Simulation summary

According to r2SCAN meta-GGA, CNAS (Ca₃Al₃NbSi₂O₁₄) has a shear modulus of 50 GPa and a Young's modulus of 132 GPa.